Computed values

According to LDA (VWN), ScInN2 (I41/amd) (at 7.5 GPa) has a calculated VBM–CBM gap of 1.62 eV.